When SrCaCd2 in Fm-3m is calculated with HSE06 (remark: without LO-TO splitting), the top zone-centre optical mode is 147 1/cm.
We ran GW (G0W0 from HSE06) on trigonal Zn<sub>5</sub>MgSe<sub>6</sub> in P3m1 (on the lattice of MgZn5S6) and found that its calculated min. direct gap is 3.714 eV.
We ran PBEsol on MgCd3S2Se2 in Pm (remark: doubtful) and found that its ε<sub>∞</sub> (isotropic average) is 6.235 and its n<sub>∞</sub> (orientational average) is 2.497.
When tetragonal Cd<sub>3</sub>Zr<sub>2</sub> in P4/nmm is calculated with PBEsol, the G<sub>Hill</sub> is 38.75 GPa, the E<sub>VRH</sub> is 101.7 GPa, the elastic constant C<sub>11</sub> is 124.2 GPa, the elastic constant C<sub>12</sub> is 69.96 GPa, the elastic constant C<sub>13</sub> is 75.88 GPa and the elastic constant C<sub>33</sub> is 122.8 GPa.
We ran rVV10 on monoclinic aluminum monosulfide in C2/m and found that its average volume per atom is 22.3 Å^3/atom.
We ran WC on RbAg2RhF6 in R-3 (+0.8% biaxial strain in the (11-20) plane) and found that its elastic strain energy is 0.346 meV/atom and its mean in-plane stress (negative in compression) is 0.345 GPa.
When trigonal SrSbBiO<sub>6</sub> in P312 is calculated with HSE06, the calculated min. direct gap is 3.444 eV.
We ran HISS+SOC on rhombohedral Ag<sub>6</sub>As<sub>2</sub>O<sub>6</sub>SeS in R3 and found that its calculated band gap is 2.01 eV.